Calculated properties

Compound & Symmetry & Functional & Remark & Result \\
\hline
BeHgGe2P4 & Aem2 & DFT-PBEsol & doubtful & m$_e$* 0.27 m_0 \\
Cs2TlPO4 & Imm2 & MACE-MPA-0 (machine-learned potential) & - & mean atomic volume 22.3 Å³/atom \\